DFT results

r²SCAN on HSE06 geometries run on bixbyite diindium trioxide [Ia-3], defect pair of a Si atom occupying an In lattice site and an O interstitial, charge +2, spin 1/2, on the In site with 6 O at a mean 2.19 Å, about C1 symmetry, nucleus: Si with 6 O at 1.73 to 1.92 Å, part of the defect, 1.87 Å from the atom with the most spin finished: N↑ − N↓ in the atom's Voronoi cell = -0.008 electrons
RPBE//r²SCAN+rVV10 run on (101)-oriented anatase-phase TiO2 with HBr adsorbed on its previously bare surface at an areal density of 1.7 nm⁻², reaction HBr(g) → HBr(surface, split or whole), cell area 1.16 nm² (remark: not checked against measurements) finished: coverage-averaged reaction energy, 0 → this coverage = -0.49 eV, ΔE_r averaged over the coverage interval starting at 0.9 nm⁻² and ending at this coverage = -0.55 eV
LC-ωPBE-D3(BJ)/SMD//B3LYP-D4 run on the aqueous oxidation of the Ge-H bond of Ge(GeH3)F2-H (a cluster model of germanium) by peracetic acid, 3 further explicit waters, etchant at 1 mol/L, one-step oxidation (remark: this method missed its lab check) finished: reactant-complex free energy at 25 °C, referenced to the free reactants = 26.6 kJ mol⁻¹, Gibbs energy of the transition state relative to the separated reactants (2 Ge-O bonds form, H-O forms, Ge-H breaks, O-O breaks and 2 H transfers, 25 °C) = 162.3 kJ/mol, Gibbs free energy of the product complex relative to the separated reactants at 25 °C = -370.0 kJ mol⁻¹
HISS run on near-interfacial C DB (three back bonds to Si) with added H in model 2 of a stack of SiO2 on {0001}-oriented 4H-SiC, 0.9 Å inside 4H-SiC from interface 2, SiO2/4H-SiC on the (000-1) C face (remark: one site in one model; a lower structure may be missing; the same calculation in HSE06 missed its lab check) finished: passivation reaction energy referenced to H2 molecules, with the Fermi level at midgap of 4H-SiC (negative = exothermic) = -2.19 eV